Simulation summary

r²SCAN gives Mo8W (I4/mmm) a modulus of rigidity (G) of 131 GPa, an E-modulus of 339 GPa, a negative ratio of transverse to axial strain of 0.30, a theoretical density of 11.2 g/cm³, a K of 279 GPa and a universal elastic anisotropy index of 0.21.
r2SCAN+U predicts that Cr2Fe3O24P6Ti (P1) has a principal component of the electric field gradient at the titanium site of -1.84 ×10²¹ V/m², an EFG asymmetry parameter η at the Ti site of 0.98, a magnitude of the Ti quadrupole coupling constant of 11.0 MHz and a position of the highest-frequency peak in the titanium NQR spectrum of 2.11 MHz.
r²SCAN gives NaGd(SO4)2·H2O (P3221) a local magnetic moment on Gd of 6.90 μ_B.
r²SCAN predicts that In2La5Ni (Pbam) has an atomic volume of 32 Å³ per atom.
r2SCAN+rVV10 gives KNbS4 (C2/c) a conduction-band density-of-states effective mass of 0.81 m_e, an effective conduction band density of states (300 K) of 1.8e+19 cm⁻³, a gap to the next-higher conduction band of 0.97 eV, a hole eff. mass of 2.2 m_e, a hole DOS effective mass of 4.1 m_e and a hole effective density of states (Nv) at room temperature of 2.1e+20 cm⁻³.
r2SCAN with spin–orbit coupling predicts that AgF5Zr (Immm) has a magnitude of the valence-band spin splitting of 0.00 meV, a valence-band spin-splitting coefficient α of 0.00 eV Å, an energy separation of the spin-split conduction bands of 0.00 meV and a conduction-band spin-splitting constant α of 0.00 eV Å.
HSE06 predicts that O3SeTl (P21/c) has a computed energy band gap of 2.8 eV.
r2SCAN+rVV10 shifted to the HSE06 gap gives HgSe3Si (P-1) a refractive index at 589 nm at 51° to the c axis of 2.55, a refractive index at 589 nm at 45° to the c axis of 2.83 and an index of refraction at 31° to the a-axis for a wavelength of 589 nm of 3.01.
r²SCAN gives Ag12Al3Sn (P4/mmm) a density of electronic states at εF of 0.31 per eV per atom.
r²SCAN gives scheelite-type sodium perrhenate a principal component of the electric field gradient at the sodium site of -0.47 ×10²¹ V/m², an EFG asymmetry parameter η at the Na site of 0.00, a magnitude of the Na quadrupole coupling constant of 1.18 MHz, a position of the highest-frequency peak in the sodium NQR spectrum of 0.588 MHz, a principal component of the electric field gradient at the rhenium site of 6.58 ×10²¹ V/m² and an EFG asymmetry parameter η at the Re site of 0.00.
r²SCAN predicts that C6Mn22Ni (Fm-3m) has a NN Mn–C separation of 2.07 Å, a first-neighbor distance r(Mn–Mn) of 2.46 Å and a NN Mn–Ni separation of 2.54 Å.
r2SCAN+rVV10 gives GaPSe2S2 (C2) a NN P–S separation of 2.06 Å, a NN P–Se separation of 2.21 Å and a NN Ga–S separation of 2.31 Å.
r²SCAN gives SrAg2Al2 (I4/mmm) a bare conduction-electron plasma energy Ep of 6.14 eV, a smallest eigenvalue of the unscreened plasma frequency tensor of 4.87 eV, a lowest-energy plasmon of 8.88 eV, a localized surface plasmon resonance quality factor −ε1/ε2 at 633 nm of 0.99, a solar absorptance of an opaque sample of 29 % and a T_lum (film thickness 10 nm) of 33 %.
r²SCAN predicts that IrRhSn2Sr (P4/nmm) has a CIELAB lightness L* of 79, an a* coordinate in CIELAB color space of 1, a CIELAB b* of 6 and a chroma (C*ab) of 6.
r2SCAN+rVV10 gives C9H8AgN5O3S2 (P21) a second-order elastic constant C44 of 7.9 GPa, a second-order elastic constant C55 of 3.4 GPa, a second-order elastic constant C66 of 5.6 GPa, a second-order elastic constant C15 of -0.2 GPa, a second-order elastic constant C25 of 2.2 GPa and a second-order elastic constant C35 of 1.6 GPa.
r²SCAN predicts that Al2Ge2O7 (P21/c) has a second-order elastic constant C46 of 7.6 GPa.
r²SCAN gives Nb3O7Cl (Pnma) an electron effective mass m* of 0.78 m_e.
r2SCAN+rVV10 gives Cl8PuSrTl2 (P2/m) a VB1–VB2 splitting in the spin channel of the VBM of 0.25 eV.
r2SCAN+rVV10 gives HgInS (C2/m) a NN In–S separation of 2.52 Å and a first-neighbor distance r(Hg–Hg) of 3.20 Å.
r2SCAN+rVV10 gives Y4ScSb5 (I4/m) a second-order elastic constant C16 of 20.0 GPa.
r2SCAN+rVV10 gives Ba2Sr2Sb2S (I4/mmm) a computed smallest direct gap including spin–orbit coupling (SOC) of 0.84 eV.
r²SCAN gives Sr3In8Ga3 (Immm) a formation energy per atom of -0.4 eV per atom.
r²SCAN predicts that GeTi2 (I4/mcm) has an average Ti Bader charge of 0.80 e and an average Ge Bader charge of -1.60 e.
r²SCAN gives As3CuNa3 (C2/m) an average volume of sodium atoms by Bader partitioning of 9.5 Å^3, an average volume of copper atoms by Bader partitioning of 17.5 Å^3 and an average volume of arsenic atoms by Bader partitioning of 33.0 Å^3.
r²SCAN predicts that CaLa2PtSr (P4/mmm) has a NN La–Pt separation of 2.87 Å, a NN Ca–Pt separation of 2.98 Å and a NN Sr–Ca separation of 4.06 Å.
r2SCAN+rVV10 gives CaSbTe2 (P4/mmm) a bare conduction-electron plasma energy Ep of 7.03 eV, a smallest eigenvalue of the unscreened plasma frequency tensor of 6.76 eV, a lowest-energy plasmon of 14.71 eV, a localized surface plasmon resonance quality factor −ε1/ε2 at 633 nm of 0.79, a solar absorptance of an opaque sample of 26 % and a T_lum (film thickness 10 nm) of 54 %.
r²SCAN gives Na2ZnRhF7 (Imma) a conduction-band density-of-states effective mass of 4.8 m_e, an effective conduction band density of states (300 K) of 2.6e+20 cm⁻³, a gap to the next-higher conduction band of 0.11 eV, a hole eff. mass of 13 m_e, a hole DOS effective mass of 9.9 m_e and a hole effective density of states (Nv) at room temperature of 7.8e+20 cm⁻³.
r2SCAN+rVV10 shifted to the HSE06 gap gives Mg2Rb2S2Se (C2/m) a nb(589 nm) of 1.97, an index of refraction at 589 nm almost perpendicular to the ab-plane of 1.98 and an index of refraction at 7° to the a-axis for a wavelength of 589 nm of 2.02.
r2SCAN+rVV10 predicts that BiGe5Te4 (I4/mmm) has a density of electronic states at εF of 0.23 per eV per atom.
r²SCAN predicts that Ga4Ni2RuY (R-3m) has an atomic volume of 16 Å³ per atom.
r2SCAN+rVV10 predicts that At2InTl (R-3m) has an atomic volume of 43 Å³ per atom.
r²SCAN predicts that CaCu2Mg3 (P6/mmm) has a formation energy per atom of -0.1 eV per atom.